Calculated properties

crystal & case & functional & remark & ΔE‡ for the hop into a neighboring Ru vacancy [eV] \\
\hline
Bi-for-Ru substitution in amorphous Ru50Zr50 & mean over sites & RPBE on r2SCAN geometries & not checked against measurements; a learned potential made the glass; only 2 sites gave a value; sites were chosen for an easy hop of the host's atom & 0.75 \\
Bi-for-Ru substitution in amorphous Ru80P20 & mean over sites & RPBE on r2SCAN geometries & not checked against measurements; a learned potential made the glass; some hops end in hardly any well; only 2 sites gave a value; sites were chosen for an easy hop of the host's atom & 0.47 \\